Computed values

orthorhombic FePtNi2 (Pmmm, No. 47) was studied in SevenNet-l3i5 (machine-learned potential), where its B0 equals 196 GPa.